{"compound": "Mo(CH2CHCH2)(CO) adsorbed on the Mo(111) surface", "method": "rev-vdW-DF2", "nearest-neighbor distance from adsorbate Mo to surface Mo [Å]": 2.59, "shortest C–Mo bond length between adsorbate and surface [Å]": 2.13, "shortest O–Mo bond length between adsorbate and surface [Å]": 2.23, "longest intra-adsorbate Mo-C bond length [Å]": 2.35, "intra-adsorbate C–C bond length [Å]": 1.45, "carbon–oxygen bond length in the adsorbate [Å]": 1.31}